Task: estimate the r2SCAN meta-GGA result for Y-substituted Pbca Hf₀.₅Zr₀.₅O₂ (antipolar orthorhombic), Y/(all cations) = 6.25%, compensating O vacancy site fraction = 1.56% (in-plane lattice fixed to the polar phase's (111) plane at +3% biaxial strain, most stable orientation of this phase, one Hf₁₅Zr₁₅Y₂O₆₃ special quasirandom structure) (remark: not checked against measurements).
Answer: energy relative to the polar Pca21 film 1.0 meV per formula unit

Task: estimate the DFT-LDA result for polar orthorhombic (Pca21) HfO2 with Ca on 3.12% of the cation sites and compensating vacancies on 1.56% of the O sites (clamped to the polar phase's (111) plane at -1% biaxial strain, in its own lowest orientation, one quasi-random Hf31CaO63 cell) (remark: not checked against measurements).
Answer: energy relative to the polar Pca21 film 0.0 meV per formula unit

Task: estimate the DFT-LDA result for Gd-doped tetragonal (P42/nmc) Hf₀.₅Zr₀.₅O₂ with Gd on 6.25% of cation sites and compensating vacancies on 1.56% of O sites (in-plane lattice fixed to the polar phase's (111) plane at -3% biaxial strain, most stable orientation of this phase, one Hf₁₅Zr₁₅Gd₂O₆₃ special quasirandom structure) (remark: the same calculation in r2SCAN+rVV10 missed its lab check; the tetragonal cell is distorted, and is tetragonal only on average).
Answer: energy relative to the polar Pca21 film -47.5 meV per formula unit

Q: What does HSE06 on r²SCAN+rVV10 geometries give for antipolar orthorhombic (Pbca) ZrO2 with Ce on 6.25% of the cation sites (clamped to the polar phase's (111) plane at +3% biaxial strain, in its own lowest orientation, one quasi-random Zr30Ce2O64 cell) (remark: not checked against measurements)?
A: The energy relative to the polar Pca21 film is 15.2 meV per formula unit.

Q: What does DFT (PBEsol) give for La-substituted Pbca Hf₀.₅Zr₀.₅O₂ (antipolar orthorhombic), La/(all cations) = 6.25%, compensating O vacancy site fraction = 1.56% (in-plane lattice fixed to the polar phase's (111) plane at +3% biaxial strain, most stable orientation of this phase, one Hf₁₅Zr₁₅La₂O₆₃ special quasirandom structure) (remark: not checked against measurements)?
A: The energy relative to the polar Pca21 film is -10.6 meV per formula unit.

Task: estimate the HSE06 on r²SCAN+rVV10 geometries result for the antipolar o-phase of HfO₂ with space group P 2_1/b 2_1/c 2_1/a (Pbca) (epitaxially strained to the (001) plane of the polar phase at +2% biaxial strain, in its own lowest-energy orientation) (remark: not checked against measurements).
Answer: energy relative to the polar Pca21 film -14.7 meV per formula unit

Q: What does DFT (PBEsol) give for Mg-doped monoclinic ZrO₂ (P21/c) with Mg on 3.12% of cation sites and charge-compensating vacancies on 1.56% of O sites (in-plane lattice fixed to the polar phase's (001) plane at +1% biaxial strain, most stable orientation of this phase, one Zr₃₁MgO₆₃ special quasirandom structure) (remark: not checked against measurements)?
A: The energy relative to the polar Pca21 film is -49.2 meV per formula unit.

Task: estimate the r²SCAN+rVV10 result for tetragonal (P42/nmc) ZrO2 (clamped to the polar phase's (111) plane at +2% biaxial strain, in its own lowest orientation) (remark: this method missed its lab check).
Answer: energy relative to the polar Pca21 film 19.9 meV per formula unit

Task: estimate the HSE06 on r²SCAN+rVV10 geometries result for monoclinic (P21/c) Hf0.5Zr0.5O2 with Ce on 6.25% of the cation sites (clamped to the polar phase's (001) plane at -3% biaxial strain, in its own lowest orientation, one quasi-random Hf15Zr15Ce2O64 cell) (remark: not checked against measurements).
Answer: energy relative to the polar Pca21 film -38.8 meV per formula unit

Q: What does DFT (PBEsol) give for Ti-substituted Pbca HfO₂ (antipolar orthorhombic), Ti/(all cations) = 6.25% (in-plane lattice fixed to the polar phase's (111) plane at -3% biaxial strain, most stable orientation of this phase, one Hf₃₀Ti₂O₆₄ special quasirandom structure) (remark: not checked against measurements)?
A: The energy relative to the polar Pca21 film is -27.6 meV per formula unit.

Task: estimate the r²SCAN+rVV10 result for Ba-substituted Pbca HfO₂ (antipolar orthorhombic), Ba/(all cations) = 3.12%, compensating O vacancy site fraction = 1.56% (in-plane lattice fixed to the polar phase's (111) plane at +3% biaxial strain, most stable orientation of this phase, one Hf₃₁BaO₆₃ special quasirandom structure) (remark: not checked against measurements).
Answer: energy relative to the polar Pca21 film -0.9 meV per formula unit

Task: estimate the r²SCAN+rVV10 result for Mg-doped tetragonal (P42/nmc) HfO₂ with Mg on 3.12% of cation sites and compensating vacancies on 1.56% of O sites (in-plane lattice fixed to the polar phase's (111) plane at +1% biaxial strain, most stable orientation of this phase, one Hf₃₁MgO₆₃ special quasirandom structure) (remark: this method missed its lab check; the tetragonal cell is distorted, and is tetragonal only on average).
Answer: energy relative to the polar Pca21 film 48.6 meV per formula unit

Task: estimate the HSE06 on r²SCAN+rVV10 geometries result for polar orthorhombic (Pca21) Hf0.5Zr0.5O2 with Ti on 6.25% of the cation sites (clamped to the polar phase's (001) plane at +1% biaxial strain, in its own lowest orientation, one quasi-random Hf15Zr15Ti2O64 cell) (remark: not checked against measurements).
Answer: energy relative to the polar Pca21 film -3.6 meV per formula unit

Task: estimate the r2SCAN meta-GGA result for polar orthorhombic HfO₂ (space group 29) with a cation-site Si fraction of 6.25% (in-plane lattice fixed to the polar phase's (111) plane at -2% biaxial strain, most stable orientation of this phase, one Hf₃₀Si₂O₆₄ special quasirandom structure) (remark: not checked against measurements).
Answer: energy relative to the polar Pca21 film -1.3 meV per formula unit

Q: What does r2SCAN meta-GGA give for Ce-doped Pbcn HfO₂ (6.25 cat.% Ce) (in-plane lattice fixed to the polar phase's (111) plane at +2% biaxial strain, most stable orientation of this phase, one Hf₃₀Ce₂O₆₄ special quasirandom structure) (remark: not checked against measurements)?
A: The energy relative to the polar Pca21 film is 16.8 meV per formula unit.

Task: estimate the DFT (PBEsol) result for Al-doped tetragonal (P42/nmc) Hf₀.₅Zr₀.₅O₂ with Al on 6.25% of cation sites and compensating vacancies on 1.56% of O sites (in-plane lattice fixed to the polar phase's (001) plane at -3% biaxial strain, most stable orientation of this phase, one Hf₁₅Zr₁₅Al₂O₆₃ special quasirandom structure) (remark: the same calculation in r2SCAN+rVV10 missed its lab check; the tetragonal cell is distorted, and is tetragonal only on average).
Answer: energy relative to the polar Pca21 film -19.9 meV per formula unit

Task: estimate the DFT (PBEsol) result for antipolar orthorhombic (Pbca) ZrO2 with Ba on 3.12% of the cation sites and compensating vacancies on 1.56% of the O sites (clamped to the polar phase's (001) plane at +1% biaxial strain, in its own lowest orientation, one quasi-random Zr31BaO63 cell) (remark: not checked against measurements).
Answer: energy relative to the polar Pca21 film -16.0 meV per formula unit

Q: What does r2SCAN meta-GGA give for Sr-doped monoclinic HfO₂ (P21/c) with Sr on 3.12% of cation sites and charge-compensating vacancies on 1.56% of O sites (in-plane lattice fixed to the polar phase's (001) plane at +1% biaxial strain, most stable orientation of this phase, one Hf₃₁SrO₆₃ special quasirandom structure) (remark: not checked against measurements)?
A: The energy relative to the polar Pca21 film is -42.9 meV per formula unit.

Q: What does r²SCAN+rVV10 give for Mg-substituted Pbca Hf₀.₅Zr₀.₅O₂ (antipolar orthorhombic), Mg/(all cations) = 3.12%, compensating O vacancy site fraction = 1.56% (in-plane lattice fixed to the polar phase's (111) plane at -1% biaxial strain, most stable orientation of this phase, one Zr₁₆Hf₁₅MgO₆₃ special quasirandom structure) (remark: not checked against measurements)?
A: The energy relative to the polar Pca21 film is -16.5 meV per formula unit.

Task: estimate the HSE06 on r²SCAN+rVV10 geometries result for the noncentrosymmetric orthorhombic Pca2₁ polymorph of Hf₀.₅Zr₀.₅O₂ (in-plane lattice fixed to the polar phase's (001) plane at 0% biaxial strain, most stable orientation of this phase, one Hf₁₆Zr₁₆O₆₄ special quasirandom structure) (remark: not checked against measurements).
Answer: energy relative to the polar Pca21 film 0.0 meV per formula unit

Task: estimate the r2SCAN meta-GGA result for Sc-doped tetragonal (P42/nmc) Hf₀.₅Zr₀.₅O₂ with Sc on 6.25% of cation sites and compensating vacancies on 1.56% of O sites (in-plane lattice fixed to the polar phase's (001) plane at -1% biaxial strain, most stable orientation of this phase, one Hf₁₅Zr₁₅Sc₂O₆₃ special quasirandom structure) (remark: the same calculation in r2SCAN+rVV10 missed its lab check).
Answer: energy relative to the polar Pca21 film 38.3 meV per formula unit

Task: estimate the HSE06 on r²SCAN+rVV10 geometries result for Sr-substituted Pbca ZrO₂ (antipolar orthorhombic), Sr/(all cations) = 3.12%, compensating O vacancy site fraction = 1.56% (in-plane lattice fixed to the polar phase's (001) plane at -2% biaxial strain, most stable orientation of this phase, one Zr₃₁SrO₆₃ special quasirandom structure) (remark: not checked against measurements).
Answer: energy relative to the polar Pca21 film -34.8 meV per formula unit

Q: What does r²SCAN+rVV10 give for Sc-substituted Pbca ZrO₂ (antipolar orthorhombic), Sc/(all cations) = 6.25%, compensating O vacancy site fraction = 1.56% (in-plane lattice fixed to the polar phase's (001) plane at 0% biaxial strain, most stable orientation of this phase, one Zr₃₀Sc₂O₆₃ special quasirandom structure) (remark: not checked against measurements)?
A: The energy relative to the polar Pca21 film is -8.9 meV per formula unit.

Q: What does r²SCAN+rVV10 give for Ga-doped tetragonal (P42/nmc) Hf₀.₅Zr₀.₅O₂ with Ga on 6.25% of cation sites and compensating vacancies on 1.56% of O sites (in-plane lattice fixed to the polar phase's (001) plane at 0% biaxial strain, most stable orientation of this phase, one Hf₁₅Zr₁₅Ga₂O₆₃ special quasirandom structure) (remark: this method missed its lab check; the tetragonal cell is distorted, and is tetragonal only on average)?
A: The energy relative to the polar Pca21 film is 16.3 meV per formula unit.

Task: estimate the r2SCAN meta-GGA result for polar orthorhombic ZrO₂ (space group 29) with a cation-site Si fraction of 6.25% (in-plane lattice fixed to the polar phase's (111) plane at -2% biaxial strain, most stable orientation of this phase, one Zr₃₀Si₂O₆₄ special quasirandom structure) (remark: not checked against measurements; the polar phase is strongly distorted; the best-oriented polar phase is strongly distorted).
Answer: energy relative to the polar Pca21 film 0.0 meV per formula unit

Q: What does r2SCAN meta-GGA give for P42/nmc tetragonal Hf₀.₅Zr₀.₅O₂ containing 6.25% germanium on the metal sites (in-plane lattice fixed to the polar phase's (111) plane at -1% biaxial strain, most stable orientation of this phase, one Hf₁₅Zr₁₅Ge₂O₆₄ special quasirandom structure) (remark: the same calculation in r2SCAN+rVV10 missed its lab check; the tetragonal cell is distorted, and is tetragonal only on average)?
A: The energy relative to the polar Pca21 film is -11.3 meV per formula unit.